DFT-HSE06 run on N_O near the a-Al2O3/a-InGaZnO4 interface, layer: amorphous Al2O3, distance from interface 2: 2.6 Å, bonded atoms: 2 Al (remark: one site in one model; one charge is only metastable; this method missed its lab check; includes rebonding) finished: vertical level above valence band of amorphous InGaZnO4 (charge -1 to 0) = 1.23 eV, relaxation energy after the vertical transition (charge -1 to 0) = 1.44 eV, mass-weighted displacement ΔQ between the charge states (0/-1) = 3.2 amu^½ Å